When Rb2Li2ThO4 (space group C2/m) (+2.25% biaxial strain in the (010) plane, other dimensions held) is calculated with PBEsol, the wavenumber of the lowest-lying optical phonon at the Brillouin zone centre (negative if imaginary) is 34.08 cm⁻¹, the average electronic part of the relative permittivity is 3.435 and the directionally averaged long-wavelength refractive index is 1.853.

When Ge4SiSn (space group Imm2) is calculated with HSE06, the wavenumber of the lowest-lying optical phonon at the Brillouin zone centre (negative if imaginary) is 66.43 cm⁻¹.

When CsAuCdSe2 (space group Cmme) is calculated with PBEsol, the wavenumber of the lowest-lying optical phonon at the Brillouin zone centre (negative if imaginary) is 29.25 cm⁻¹, the average electronic part of the relative permittivity is 6.001 and the directionally averaged long-wavelength refractive index is 2.450.

When InLa4Zn (space group P4/mmm) is calculated with PBEsol, the wavenumber of the lowest-lying optical phonon at the Brillouin zone centre (negative if imaginary) is 35.58 cm⁻¹.